Crystal; Space group; System; Functional; Result
ZrPtPdIn; F-43m; neutral Zr-on-Pt antisite, 32-atom cell; HISS; density of states within about 0.4 eV of the Fermi level 0.463 states/eV per atom
HfZr4MoN6; P3m1; Zr-site Ta (Ta_Zr) (site 1 of 4), 1 out of 16; GGA-PBEsol; density of states within about 0.4 eV of the Fermi level 0.356 states/eV per atom
Nb14WPt; Cmmm; neutral Nb vacancy (V_Nb) (site 2 of 6), cell size N_atoms = 32; N12; density of states within about 0.4 eV of the Fermi level 1.062 states/eV per atom
In2Al; C2/c; Al-site Ge (Ge_Al), 1 out of 8; BLYP; density of states within about 0.4 eV of the Fermi level 0.412 states/eV per atom
NiAs-type AlP; -; neutral P vacancy (V_P), cell size N_atoms = 48; DFT-LDA; density of states within about 0.4 eV of the Fermi level 0.153 states/eV per atom
Ti3NbN; R-3m; -; r²SCAN; density of states within about 0.4 eV of the Fermi level 0.614 states/eV per atom
TaNb14Mo; P4/mmm; neutral Nb vacancy (V_Nb) (site 3 of 5), cell size N_atoms = 32; HSE; density of states within about 0.4 eV of the Fermi level 1.026 states/eV per atom
Fe5Al6; C2/m; Fe-site Ru (Ru_Fe) (8-fold site), 1 out of 15; GGA-PBEsol; "density of states within about 0.4 eV of the Fermi level 0.828 states/eV per atom; spin polarisation near the Fermi level -41.86 %; net spin moment of the cell 12.35 μB; largest spin moment on one atom 1.825 μB"